Computed values

compound & symmetry & theory & result \\
\hline
C4H5ON2Br & P-1, no. 2 & r2SCAN+rVV10 & effective mass of holes at an angle of 19° to [1−1−1] 2.7 m₀; m_h* (25° from b*) 3.3 m₀; effective mass of holes at an angle of 23° to [111] 5.4 m₀ \\
BaPb(BO3)2 & R-3, no. 148 & r2SCAN shifted to the HSE06 gap & refractive index in the long-wavelength limit 1.84; high-frequency dielectric constant 3.39; n(589 nm) 1.89; birefringence in the long-wavelength limit 0.110; 589 nm birefringence 0.130; constringence 24 \\